Calculated properties

HfN [Fm-3m], free-standing 1.69 nm thick (111) film, 13 atomic layers, both faces Hf-terminated by PBEsol on rescaled r²SCAN geometries (remark: this method missed its lab check on elements' work functions) -> workfunction ϕ 4.56 eV
nitrided SiO2 on 4H-SiC(11-20), C atom (bonded to 1 C at 1.67 Å and 3 Si at 1.93 to 1.94 Å; bonded to the added C; 5.1 Å into the 4H-SiC from the interface) at C on Si's site (charge 0; 3.7 Å into the 4H-SiC from the interface) in a stack by PBEsol ΔSCF on HSE06 geometries (remark: atoms' shifts narrowly missed their lab check; one small model of the interface) -> C 1s core-level shift (CLS) referenced to the average binding energy inside the 4H-SiC with the defect absent 0.71 eV, initial-state component of the C 1s binding-energy shift, referenced to the average peak position inside pristine 4H-SiC 0.84 eV, C 1s final-state shift with respect to the mean line in the interior of pristine 4H-SiC -0.13 eV
w-AlN, beryllium incorporated on the aluminum sublattice next to germanium incorporated on the aluminum sublattice, charge 0, atom: Be with 4 N at 1.80 to 1.92 Å, part of the defect by r²SCAN ΔSCF (remark: such values missed their lab check, which had only other elements; functionals differ on Be's initial-state shifts) -> Be 1s BE shift due to initial-state effects, relative to the Be-on-Al defect at q = -1 0.53 eV, Be 1s XPS shift due to final-state effects (referenced to beryllium substituting for aluminum in the -1 charge state) 0.04 eV
HCOO adsorbed on Rh(111) with an F precoverage of 9.9 nm⁻², lateral cell area: 1.01 nm² by r²SCAN+rVV10//rev-vdW-DF2 (remark: the same calculation in rev-vdW-DF2 missed its lab check on clean surfaces; the slab's lower magnetic state isn't used) -> E_form (ref. H2O(g), CH4(g), H2(g)) 1.44 eV, adsorption energy relative to that on the clean surface (positive = destabilized) 0.27 eV
β-Ga2O3 (C2/m) containing Ti_Ga defects at 6.3×10²⁰ cm⁻³ (1.67% of all Ga sites), neutral dopant in a periodic supercell, site coordinated by 6 O, undoped r2SCAN lattice parameters, without SOC by TASK on r²SCAN geometries (remark: the same calculation in HSE06 missed its lab check; other states lie between the host-like edges) -> calculated bandgap shift upon doping, measured between the host-like band edges 0.058 eV
amorphous mixed oxide of indium, gallium and zinc in the atomic proportions 2:3:1, O atom (bonded to 3 In and 1 Zn; 3.14 Å from the defect) at an O vacancy (charge +2; the missing O was bonded to 2 In and 2 Ga; nearest metals Ga at 2.4 Å, In at 2.5 Å, Ga at 2.6 Å, In at 2.9 Å and In at 3.6 Å) by LAK on r²SCAN geometries (remark: such values missed their lab check; a learned potential made the glass) -> electric quadrupole coupling constant C_Q of the O-17 nucleus -2.66 MHz
reaction 5 TiCpCl3(g) + 24 SiH2Cl2(g) → Ti5Si3(s) + 5 CpH(g) + 21 SiHCl3(g) + 11 H2(g) by RPBE//rev-vdW-DF2 (remark: this method missed its lab check, putting depositions too far uphill) -> reaction energy from total electronic energies 5.21 eV, ΔG at 200 °C with each gas at 1 bar 1.50 eV, ΔG at 300 °C with each gas at 1 bar 0.81 eV, ΔG at 400 °C with each gas at 1 bar 0.11 eV
thermal ALD of MoSi2 on Si-terminated hexagonal MoSi2(10-11) from MoH2Cp2, then Si2Cl6, then H2, doses: 10 Pa for 2 s then 100 Pa for 10 s then 100 Pa for 10 s, with 5 s purges by a mean-field microkinetic model on rev-vdW-DF2 (worse than guessing on published processes) (remark: this model missed its lab check; growth from the precursor alone may be false; the model has no sink for the precursor's carbon, so any that stays limits growth; no growth of MoSi2, with solid C favoured; that may be false, as this functional puts deposition too far uphill) -> net areal density of Mo atoms added per cycle at 200 °C 0.00 atoms/nm², net areal density of Si atoms added per cycle at 200 °C 0.00 atoms/nm², net areal density of Mo atoms added per cycle at 300 °C 0.00 atoms/nm², net areal density of Si atoms added per cycle at 300 °C 0.0078 atoms/nm²
adsorbed HF on Ir(100) by r²SCAN+rVV10//rev-vdW-DF2 (remark: the same calculation in rev-vdW-DF2 missed its lab check on binding energies) -> Gibbs adsorption energy within the harmonic approximation at 200 °C and 10 Pa 0.57 eV, Gibbs adsorption energy within the harmonic approximation at 300 °C and 10 Pa 0.74 eV, Gibbs adsorption energy within the harmonic approximation at 400 °C and 10 Pa 0.90 eV
orthorhombic Hf0.5Zr0.5O2(100) on amorphous SiO2, O atom (bonded to 2 Hf at 2.08 to 2.22 Å and 1 Zr at 2.11 Å; 4.0 Å from the defect's centre; 4.6 Å into the orthorhombic Hf0.5Zr0.5O2 from the interface) at interstitial H (charge -1; 4.2 Å into the orthorhombic Hf0.5Zr0.5O2 from the interface) in a stack by r²SCAN ΔSCF on HSE06 geometries (remark: atoms' shifts narrowly missed their lab check; one small model of the interface; the alloy is an ordered stand-in) -> ΔBE (O 1s, same atom, with defect minus without) -0.20 eV
α-cristobalite SiO2(101) with 4.9 single silanols per nm², O atom (in Cl3HMoO2; bonded to H, O and Mo; donating an H bond to O) of the adsorbed product of the step O-MoCl4* + H2O2 → O-MoCl3(OOH)* + HCl (earlier: MoCl5 binds at O-H and loses Cl as HCl), coverage 0.61 per nm² by PBEsol ΔSCF on r²SCAN+rVV10 geometries (remark: its lab check passed, but had no case like this; the product may have lower forms; less sure, as electrons probably drifted into a level that the hole pulls down) -> BE(O 1s) relative to E_vac of the surface prior to adsorption (single-line experimental calibration) 540.26 eV, O 1s binding energy shift relative to the substrate peak 2.32 eV
amorphous In-Ga-Zn oxide (In:Ga:Zn = 1:3:6), nearest metal to an H on metal at an O vacancy holding one H (charge -1; with two electrons trapped on metals) by LAK ΔSCF on r²SCAN geometries (remark: not checked against measurements; a learned potential made the glass; some sites may ionize in a larger cell; some sites include a lasting rearrangement of the glass; most sites are probably less stable than at charge +1) -> 1σ spread of the Zn 2p core-level binding-energy shift over 16 sites where that atom is Zn 0.27 eV
dissociation of adsorbed SiCl4 into adsorbed SiCl3 and adsorbed Cl on the Si-terminated (011) surface of IrSi (b < a < c setting) precovered with 10.2 P per nm², lateral cell area: 1.57 nm² by optB88-vdW//rev-vdW-DF2 (remark: the same calculation in rev-vdW-DF2 missed its lab check on clean surfaces' barriers; DFT didn't follow the whole path; it binds differently on the clean surface) -> ΔE_a,app (covered − clean), with gas-phase reference states -0.12 eV
amorphous mixed oxide of indium, gallium and zinc in the atomic proportions 3:1:2, O atom (bonded to 2 In and 2 Zn; 3.49 Å from the defect) at interstitial H (charge +1; as a hydroxyl; nearest metals Zn at 2.3 Å, Zn at 2.5 Å, Zn at 2.8 Å, Ga at 3.1 Å and Zn at 3.1 Å) by r2SCAN (remark: such values missed their lab check; a learned potential made the glass) -> electric quadrupole coupling constant C_Q of the O-17 nucleus -1.86 MHz, asymmetry parameter of the nuclear quadrupole interaction 0.57
otherwise uncovered (10-10) surface of InN, reaction OH* → O* + H* (decomposition of an adsorbed fragment; the group's H moves to a surface N atom that is three or more bonds from its site, and its O atom bonds to a surface In atom that is two bonds from its site) at two bonded surface atoms (In-OH and N-H), lateral cell area of 1.61 nm² by transition-state theory on r²SCAN+rVV10 (remark: this method missed its lab check on barriers) -> log10 k (k in s⁻¹) at 400 °C 5.4, log10 k (k in s⁻¹) at 550 °C 6.6, log10 k (k in s⁻¹) at 700 °C 7.4
gas-phase dissociative electron attachment e⁻ + ScCl2(OSiMe3) → ScCl2⁻ + OSiMe3 by ωB97M-V//ωB97X-D3(BJ) (remark: not checked against measurements; unsure, as CCSD(T) disagrees) -> thermodynamic energy threshold E_thr at 0 K 4.18 eV
gas-phase reaction HfBr(OMe)3 → Hf(OMe)3 + Br by a collision-limit estimate on ωB97M(2)//PBE0-D3(BJ) (remark: not checked against measurements) -> log10 k_∞ (s⁻¹), upper bound, 200 °C -32.4, log10 k_∞ (s⁻¹), upper bound, 300 °C -23.6, log10 k_∞ (s⁻¹), upper bound, 400 °C -17.4
HfS2 (P-3m1) with P on 5.56% of the S sites (1.7×10²¹ cm⁻³), bulk layered crystal, periodic array of neutral dopants, at the undoped r2SCAN+rVV10 lattice, no spin-orbit coupling by LAK on r²SCAN+rVV10 geometries (remark: the same calculation in HSE06 missed its lab check) -> calculated change in E_g on adding as many holes to the undoped host in jellium 0.052 eV, m*_h,opt of the undoped host at matched carrier density with jellium compensation 0.944 m0, unscreened ħω_p (undoped host, same hole concentration in jellium) 1.56 eV
exchange reaction WCl6(g) + Al(N(CH3)2)3(g) → W(N(CH3)2)Cl5(g) + Al(N(CH3)2)2Cl(g) by PBE0-D3(BJ)//ωB97X-D3(BJ) (remark: not checked against measurements) -> ΔH_r(T = 298 K) -117.4 kJ mol⁻¹
*CH3C(O)O + *O → *CH2C(O)O + *OH on Pt(111) by harmonic transition-state theory on optB88-vdW//rev-vdW-DF2 (remark: the same calculation in rev-vdW-DF2 missed its lab check on barriers) -> log10 of the site-normalized forward rate constant in s⁻¹ at unit coverages, 200 °C -5.8, log10 of the site-normalized forward rate constant in s⁻¹ at unit coverages, 300 °C -2.6, log10 of the site-normalized forward rate constant in s⁻¹ at unit coverages, 400 °C -0.4, log10 of the reverse rate coefficient in s⁻¹ per surface site at 300 °C, for unit coverages of the reacting species 4.1
OsAl [Pm-3m], vacancy-mediated silver diffusion, Os-site species + V_Os pair, chemical-potential range cut off by elemental precipitation or spontaneous vacancies, stability against other compounds not imposed by RPBE on r²SCAN geometries (remark: the same calculation in r2SCAN missed its lab check; an upper bound; diffusion in real samples may be far faster) -> activation energy of diffusion with equilibrium vacancies, Os-rich 3.89 eV, activation energy of diffusion with equilibrium vacancies, Al-rich 3.16 eV
m-Hf0.5Zr0.5O2 (011) slab in vacuum (P21/c, 8 cation layers), alternating Hf/Zr layers, coverage of 3 HF per 38 Å² surface cell on each side by PBEsol on r²SCAN+rVV10 geometries (remark: not checked against measurements) -> surface energy σ (mean of both faces, relative to the crystal and free HF at 0 K) -0.86 J/m2, formation energy relative to monoclinic P21/c bulk and gas-phase HF at 0 K -253.5 meV per cation, average adsorption energy E_ads per HF molecule, referenced to the clean slab (negative if favourable) -1.895 eV
amorphous mixed oxide of indium, gallium and zinc in the atomic proportions 2:1:3, O atom (bonded to 3 In and 1 Ga; to 3 In without the defect; 3.70 Å from the defect) at interstitial H (charge -1; as a hydroxyl; nearest metals Zn at 2.5 Å, Zn at 2.5 Å, In at 2.7 Å, Ga at 2.7 Å and Zn at 3.2 Å) by HSE06 on r²SCAN geometries (remark: such values missed their lab check; a learned potential made the glass; it may ionize in a larger cell; metals trap two of the electrons, and in HSE06 such forms are almost never as stable as charge +1) -> electric quadrupole coupling constant C_Q of the O-17 nucleus -2.29 MHz
cubic diamond (C), mercury at a substitutional site, charge +1, spin 3/2, about Td symmetry, nucleus: C with 3 C at 1.49 Å and 1 Hg at 1.94 Å, with the most spin, mean of 4 alike by HSE06 -> isotropic HFCC for ¹³C 17.8 MHz, dipolar ¹³C hyperfine coupling constant T (A∥ = a_iso + 2T) 16.7 MHz, Voronoi spin population of the atom 0.418 electrons, integrated s spin density inside the atomic PAW sphere 0.017 electrons, atomic p spin population ρ_p (PAW sphere) 0.279 electrons